First-principles data

With HSE06 on r²SCAN geometries, we obtain for an O atom (bonded to 2 In and 1 Zn; 3.52 Å from the defect) at an O vacancy holding one H (charge -1; as H on metal; the missing O was bonded to 1 In, 1 Ga and 1 Zn; nearest metals In at 1.7 Å, Zn at 1.8 Å, Ga at 2.3 Å, In at 3.7 Å and In at 4.2 Å) in amorphous InGaZnO4 of low density (4.75 g/cm³) (remark: such values missed their lab check; a learned potential made the glass; metals trap two of the electrons, and in HSE06 such forms are almost never as stable as charge +1) a NQCC C_Q for ¹⁷O of 5.34 MHz.

Calculations on an In atom (bonded to 6 O; 2.95 Å from the defect) at interstitial H (charge -1; as a hydroxyl; nearest metals Zn at 2.5 Å, In at 2.7 Å, Zn at 2.7 Å, In at 3.0 Å and Ga at 3.1 Å) in In-Ga-Zn oxide (amorphous, 2:2:1 metal atomic ratio) with DFT (r2SCAN) (remark: such values missed their lab check, which had only other elements; a learned potential made the glass; metals trap two of the electrons, and in HSE06 such forms are almost never as stable as charge +1) yield a C_Q (e²qQ/h) of ¹¹⁵In of -228 MHz and an electric-field-gradient (EFG) asymmetry η of 0.09.

Calculations on an Ag_i center in zinc-blende silicon carbide with hybrid DFT (HSE06) (remark: a lower state may be missing; a further charge may be stable; this method missed its lab check) yield a lower limit of the stable charge states of 0.00 e.

Calculations on an inhibitor layer of 1,3-dimethylimidazol-2-ylidene (bound by IMe + H* → C5H9N2*) on methylated amorphous SiO2 (a model of SiOCH), with 2.8 Si-CH3 and 1.4 OH per nm² (1.45 nm² cell) with ωB97M-V//r²SCAN+rVV10 (remark: r2SCAN+rVV10 missed its lab check on layers' densities and losses; one more molecule would fit; one patch of a glass that a learned potential made; the slab may have a lower form; this layer may not form) yield a reaction energy per added molecule from 0 to 0.7 per nm² of -1.65 eV and a reaction energy per added molecule from 0.7 to 1.4 per nm² of -0.87 eV.

With harmonic transition-state theory on optB88-vdW//rev-vdW-DF2, we obtain for the reaction CH2C(NH)NH2* → CH2C(N)NH2* + H* on Ni/Si-terminated NiSi(111) (remark: the same calculation in rev-vdW-DF2 missed its lab check on barriers) a lg(k_fwd/s⁻¹) at 200 °C of 3.2, a lg(k_fwd/s⁻¹) at 300 °C of 5.0, a lg(k_fwd/s⁻¹) at 400 °C of 6.2 and a log₁₀(k_−1/s⁻¹), reverse step, per site with θ = 1 for each reacting adsorbate, T = 300 °C of -0.5.

Calculations on SiH2Cl2 on hydroxylated wurtzite ZnO (10-10) with 3.0 on-top OH, 3.0 bridging OH and 3.0 co-adsorbed H2O molecules per nm² (non-dissociative adsorption, θ = 0.75 nm⁻²) with r²SCAN+rVV10 (remark: at best metastable, as a reacted form is lower in r2SCAN+rVV10) yield a shortest Si(adsorbate)-O(surface) bond length of 1.69 angstrom, a shortest H···Cl hydrogen-bond distance (surface O-H donor) of 2.22 angstrom, a largest Δd(Si-Cl) on adsorption of 0.274 angstrom and a largest Δd(Si-H) on adsorption of -0.008 angstrom.

Calculations on a freestanding (-101)-oriented monoclinic ZrO2 (P21/c) thin film with a thickness of 8 cation layers (each surface carrying 1 added HCl per 35 Å²) with LDA on r²SCAN+rVV10 geometries (remark: not checked against measurements; sensitive to the arrangement of H) yield a vacuum-level difference ΔE_vac between the two sides (absolute value) of 0.00 eV.

Calculations on TaRhSi in Pnma (structure optimized with r2SCAN, axes chosen so that c > a > b) with r²SCAN with spin–orbit coupling + Boltzmann transport with a constant relaxation time (remark: the same calculation in r2SCAN missed its lab check on Hall coefficients for a constant mean free path; the mean Hall coefficient's sign depends on the scattering that is assumed) yield an ordinary low-field Hall coefficient RH for B ∥ a at 295 K (negative for electrons) of -11.2 ×10⁻¹⁰ m³/C, an ordinary RH at 295 K (H ∥ b, low-field limit, negative if electron-like) of 5.55 ×10⁻¹⁰ m³/C, an ordinary weak-field Hall coefficient at 295 K with the field along the c axis (negative for electron-like carriers) of -28.8 ×10⁻¹⁰ m³/C and a directional mean of the ordinary Hall coefficient for ωcτ ≪ 1 at 295 K (RH < 0 for electrons) of -11.5 ×10⁻¹⁰ m³/C.

Calculations on an ordered monolayer of the carboxylic acid C3H6O2 (R-COOH → RCOO* + ½ H2, R = ethyl) on bare Ru(0001) substrate with r²SCAN+rVV10 on rev-vdW-DF2 geometries (remark: not checked against measurements; a small difference, which magnifies errors) yield a reaction energy ΔEr per molecule inserted into the monolayer (from 3.97 to 4.54 molecules/nm², negative if downhill) of -2.6 eV and a reaction energy ΔEr per molecule inserted into the monolayer (from 4.54 to 5.29 molecules/nm², negative if downhill) of -1.5 eV.

With DFT (LDA), we obtain for 1L ZrSe2 on 1L GaSe with parallel alignment and AbbA-CaB stacking order (stacking written from the bottom layer up, anion sites capitalized, lattice mismatch fully accommodated by strain) (remark: not checked against measurements) a stacking energy relative to AbbA BcA of 24.64 meV per unit cell, an interlayer distance between facing atomic planes of 3.052 angstrom, an electrostatic potential difference (vacuum above minus vacuum below) of 14.0 mV, an ω_shear (rigid layers) of 10.8 cm⁻¹ and a LB mode frequency (rigid-layer approximation) of 28.5 cm⁻¹.

Calculations on the Si(GeH3)2(OH)-GeH3 + H2O2 reaction in water (Si–Ge bond oxidation, cluster model of SiGe) (reactants plus 3 explicit H2O, etchant conc. 1 M, multistep oxidative route) with r²SCAN-D4/SMD//B3LYP-D4 (remark: this method missed its lab check; ωB97M-V's barriers for Ge and SiGe are far above those from measured etch rates) yield an effective activation Gibbs energy at 25 °C (maximum rise above the lowest preceding minimum, reactants included) of 64.2 kJ mol⁻¹ and a per-bond log10 TST rate (rate in s⁻¹) for 1 M etchant at T = 25 °C of 1.6.

Calculations on a C atom (bonded to H and 2 C, and to Ta of the surface; C-C 1.37 to 1.49 Å, C-surface Ta 2.78 Å; one of 2 alike) of intact adsorbed pyridine on distorted cubic TaN(100) without adsorbates (surface coverage 0.65 nm⁻²) with r²SCAN+rVV10 (remark: the thin slab distorts; the surface is metastable, as it has a lower form) yield a length of the C–H bond of 1.09 angstrom and a height z (z = 0 at the top heavy atom of the adsorbate-free surface) of 1.9 angstrom.

Calculations on Hg on Al's site in wurtzite AlN in P63mc (net spin 2 μB at charge +1 and 1 μB at charge 0) with HISS yield a ΔQ in the one-dimensional configuration coordinate diagram (+1/0) of 2.67 amu^½ Å and a max. atomic displacement, +1/0 of 0.17 angstrom.

Calculations on the reaction Mo(HCl)N* → MoN* + HCl* on Mo/N-terminated β-Mo2N(001) with RPBE//rev-vdW-DF2 (remark: this method puts whole depositions too far uphill) yield a ΔE of reaction with adsorbates at infinite separation of 0.39 eV.

With hybrid DFT (HSE06), we obtain for an In_Nb center in B-niobium pentoxide in C2/c (remark: a further charge may be stable) a most positive stable charge of 0.00 e and a lower limit of the stable charge states of -2 e.

Calculations on AlN (wurtzite), Gd content 16.7% of cation sites ((0001) thin film, in-plane biaxial strain -2%, one Al40Gd8N48 quasirandom supercell, homogeneous ferroelectric switching along the path through the planar h-BN-like configuration) with r²SCAN+rVV10 (remark: this method missed its lab check; real films switch at far lower fields) yield a forward intrinsic coercive field (maximum-slope estimate from the switching path) of 47.2 MV/cm and an intrinsic coercive field from max. dE/dP along the path, backward switching of 46.2 MV/cm.